Simulation summary

Sn2(PO4)Cl (tin(II) chloride phosphate) (#40) | r²SCAN | electron density of states mass 1.1 m_e | effective density of conduction states at 300 K 2.8e+19 per cm³ | distance to the next conduction band 0.60 eV | hole mass 0.73 m_e | hole density of states mass 0.78 m_e | effective density of valence states at 300 K 1.7e+19 per cm³
SrIn2SnBr6 (R3) | r2SCAN+rVV10 | electron density of states mass 1.3 m_e | effective density of conduction states at 300 K 3.5e+19 per cm³ | distance to the next conduction band 0.57 eV | hole mass 1.5 m_e | hole density of states mass 1.5 m_e | effective density of valence states at 300 K 4.6e+19 per cm³
CuCe2CsS4 (#63) | r2SCAN+rVV10 | electron density of states mass 0.84 m_e | effective density of conduction states at 300 K 1.9e+19 per cm³ | distance to the next conduction band of its spin 0.12 eV | distance to the conduction bottom of the other spin 0.11 eV | hole density of states mass 18 m_e | effective density of valence states at 300 K 1.8e+21 per cm³
RbO3 (rubidium ozonide) (#4) | r²SCAN | electron density of states mass 12 m_e | effective density of conduction states at 300 K 1e+21 per cm³ | distance to the next conduction band of its spin 3.65 eV | hole mass 13 m_e | hole density of states mass 12 m_e | effective density of valence states at 300 K 1.1e+21 per cm³
SnY2Rb2O6 (#12) | r²SCAN | electron density of states mass 0.48 m_e | effective density of conduction states at 300 K 8.3e+18 per cm³ | distance to the next conduction band 1.87 eV | hole mass 3.3 m_e | hole density of states mass 5.3 m_e | effective density of valence states at 300 K 3.1e+20 per cm³
ThBaK2S4 (#10) | r2SCAN+rVV10 | electron density of states mass 0.90 m_e | effective density of conduction states at 300 K 2.2e+19 per cm³ | distance to the next conduction band 0.88 eV | hole mass 1.4 m_e | hole density of states mass 2.2 m_e | effective density of valence states at 300 K 8e+19 per cm³
BeCaAsF (#129) | r²SCAN | electron density of states mass 0.55 m_e | effective density of conduction states at 300 K 1e+19 per cm³ | distance to the next conduction band 0.48 eV | hole mass 0.43 m_e | hole density of states mass 3.7 m_e | effective density of valence states at 300 K 1.8e+20 per cm³
FrYS4 (P4/nbm) | r2SCAN+rVV10 | electron density of states mass 2.2 m_e | effective density of conduction states at 300 K 8.4e+19 per cm³ | distance to the next conduction band 0.36 eV | hole mass 0.51 m_e | hole density of states mass 1.3 m_e | effective density of valence states at 300 K 3.8e+19 per cm³
Cs2WO4 (cesium tungstate) (#62) | r²SCAN | electron density of states mass 0.55 m_e | effective density of conduction states at 300 K 1e+19 per cm³ | distance to the next conduction band 0.19 eV | hole mass 15 m_e | hole density of states mass 15 m_e | effective density of valence states at 300 K 1.5e+21 per cm³
ULa2Rb2Se6 (#12) | r2SCAN+rVV10 | electron density of states mass 13 m_e | effective density of conduction states at 300 K 1.2e+21 per cm³ | distance to the next conduction band of its spin 0.15 eV | hole density of states mass 18 m_e | effective density of valence states at 300 K 2e+21 per cm³ | distance to the next valence band of its spin 0.00 eV
Ti3O13P3 (#11) | r2SCAN+U | electron density of states mass 16 m_e | effective density of conduction states at 300 K 1.7e+21 per cm³ | distance to the next conduction band of its spin 0.00 eV | hole mass 11 m_e | hole density of states mass 10 m_e | effective density of valence states at 300 K 8.3e+20 per cm³
HgBa2TeO6 (#12) | r²SCAN | electron density of states mass 0.56 m_e | effective density of conduction states at 300 K 1e+19 per cm³ | distance to the next conduction band 3.72 eV | hole mass 1.3 m_e | hole density of states mass 2.1 m_e | effective density of valence states at 300 K 7.6e+19 per cm³
PdLa2O4 (#64) | r²SCAN | electron density of states mass 4.6 m_e | effective density of conduction states at 300 K 2.5e+20 per cm³ | distance to the next conduction band 2.87 eV | hole mass 2.2 m_e | hole density of states mass 15 m_e | effective density of valence states at 300 K 1.5e+21 per cm³
Re2TlRbO8 (#164) | r2SCAN+rVV10 | electron density of states mass 4.3 m_e | effective density of conduction states at 300 K 2.3e+20 per cm³ | distance to the next conduction band 0.07 eV | hole mass 3.6 m_e | hole density of states mass 7.7 m_e | effective density of valence states at 300 K 5.4e+20 per cm³
ZnP2S6 (#15) | r²SCAN | electron density of states mass 1.5 m_e | effective density of conduction states at 300 K 4.8e+19 per cm³ | distance to the next conduction band 0.19 eV | hole mass 1.2 m_e | hole density of states mass 2.4 m_e | effective density of valence states at 300 K 9.3e+19 per cm³
Ba2BS6 (#14) | r2SCAN+rVV10 | electron density of states mass 5.8 m_e | effective density of conduction states at 300 K 3.5e+20 per cm³ | distance to the next conduction band 0.00 eV | hole mass 5.6 m_e | hole density of states mass 7.2 m_e | effective density of valence states at 300 K 4.9e+20 per cm³
LiPaVO5 (C2/c) | r²SCAN | electron density of states mass 2.0 m_e | effective density of conduction states at 300 K 7.2e+19 per cm³ | distance to the next conduction band of its spin 0.00 eV | distance to the conduction bottom of the other spin 0.51 eV | hole mass 2.8 m_e | hole density of states mass 1.7 m_e
CeAgNa2Cl8 (#2) | r2SCAN+rVV10 | electron density of states mass 14 m_e | effective density of conduction states at 300 K 1.3e+21 per cm³ | distance to the next conduction band of its spin 0.15 eV | hole mass 14 m_e | hole density of states mass 9.8 m_e | effective density of valence states at 300 K 7.7e+20 per cm³
C16H12CuN8 (#15) | r2SCAN+rVV10 | electron density of states mass 14 m_e | effective density of conduction states at 300 K 1.3e+21 per cm³ | distance to the next conduction band of its spin 0.00 eV | distance to the conduction bottom of the other spin 1.69 eV | hole mass 19 m_e | hole density of states mass 6.4 m_e
Pb4SBr6 (#8) | r2SCAN+rVV10 | electron density of states mass 0.37 m_e | effective density of conduction states at 300 K 5.7e+18 per cm³ | distance to the next conduction band 0.78 eV | hole mass 3.8 m_e | hole density of states mass 4.4 m_e | effective density of valence states at 300 K 2.3e+20 per cm³
Ba2NAt (#166) | r2SCAN+rVV10 | electron density of states mass 1.4 m_e | effective density of conduction states at 300 K 4.2e+19 per cm³ | distance to the next conduction band 1.61 eV | hole mass 1.9 m_e | hole density of states mass 4.7 m_e | effective density of valence states at 300 K 2.6e+20 per cm³
LiGeSbO5 (#15) | r²SCAN | electron density of states mass 0.42 m_e | effective density of conduction states at 300 K 6.7e+18 per cm³ | distance to the next conduction band 2.76 eV | hole mass 3.2 m_e | hole density of states mass 3.4 m_e | effective density of valence states at 300 K 1.6e+20 per cm³
Pb2V2O7 (P21/c) | r²SCAN | electron density of states mass 6.4 m_e | effective density of conduction states at 300 K 4.1e+20 per cm³ | distance to the next conduction band 0.00 eV | hole mass 4.1 m_e | hole density of states mass 6.1 m_e | effective density of valence states at 300 K 3.8e+20 per cm³
GaScS3 (#62) | r²SCAN | electron density of states mass 2.9 m_e | effective density of conduction states at 300 K 1.2e+20 per cm³ | distance to the next conduction band 0.00 eV | hole mass 1.3 m_e | hole density of states mass 2.0 m_e | effective density of valence states at 300 K 7.4e+19 per cm³